r2SCAN predicts that AlNa2KO3 in Pnma, no. 62 has an electron mass parallel to the b-axis of 0.42 m_e, an electron m* (∥ c) of 0.43 m_e and an electron effective mass along a of 0.47 m_e.
r2SCAN+U gives Mn2SrRaO6 in P63/mmc, no. 194 an electron effective mass in the ab plane of 3.0 m_e and an electron m* (∥ c) of 1.5 m_e.
r2SCAN+rVV10 predicts that CdNaCsCl4 in P21/m, no. 11 has an electron effective mass me* at 4° to [101] of 0.51 m_e, an electron mass parallel to the b-axis of 0.53 m_e and an electron effective mass me* at 15° to [10−1] of 0.58 m_e.
r2SCAN+U predicts that FeMg3Ca4Si8O24 in P1, no. 1 has a me* at 8° from a of 8.0 m_e and an electron effective mass at 8° from the normal to the ac plane of 14 m_e.
r2SCAN+rVV10 predicts that Te2Se in R3m, no. 160 has an electron effective mass in the ab plane of 0.13 m_e and an electron m* (∥ c) of 0.25 m_e.
r2SCAN gives GaYSrS4 in P21/m, no. 11 an electron effective mass me* at 10° to [10−1] of 0.47 m_e, an electron mass parallel to the b-axis of 0.59 m_e and an electron effective mass me* at 3° to [101] of 0.68 m_e.
r2SCAN+U predicts that USrCsCl6 in P-31c, no. 163 has an electron effective mass in the ab plane of 14 m_e.
r2SCAN+rVV10 gives SrCa2Sn3Te6 in C2/m an electron mass parallel to the b-axis of 0.22 m_e, an electron effective mass me* at 24° to [101] of 0.23 m_e and an electron effective mass me* at 18° to [10−1] of 1.5 m_e.
r2SCAN predicts that EuHfS3 in Pnma has an electron mass parallel to the b-axis of 0.49 m_e, an electron effective mass along a of 0.66 m_e and an electron m* (∥ c) of 0.79 m_e.
r2SCAN+U predicts that UPbTl2Br8 in P-1, no. 2 has an electron effective mass at 8° from the b axis of 24 m_e.
r2SCAN+rVV10 gives C9H3BrOS2 in P-1, no. 2 an electron effective mass at 4° from the b axis of 5.2 m_e, a mn* at 13° to the bc-plane normal of 16 m_e and a me* (6° from c*) of 33 m_e.
r2SCAN gives Ti3Bi2La2O12 in Fmm2, no. 42 an electron m* (∥ c) of 0.44 m_e and an electron effective mass along a of 0.45 m_e.
r2SCAN predicts that RhBiO3 in C2/m, no. 12 has an electron mass parallel to the b-axis of 0.24 m_e, a mn* at 6° to the bc-plane normal of 1.3 m_e and a me* at 6° from c of 4.7 m_e.
r2SCAN predicts that PdBaF5 in C2/c, no. 15 has an electron m* (∥ c) of 0.32 m_e, an electron mass parallel to the b-axis of 26 m_e and an electron effective mass m* parallel to the reciprocal axis a* of 50 m_e.
r2SCAN+U predicts that SrFeCmO4 in I4mm, no. 107 has an electron effective mass in the ab plane of 17 m_e and an electron m* (∥ c) of 11 m_e.
r2SCAN+rVV10 predicts that Li3AsO4·8H2O in P1 has an electron effective mass at 11° from the normal to the ac plane of 0.56 m_e, a me* at 13° from c of 0.57 m_e and a me* at 15° from a of 0.60 m_e.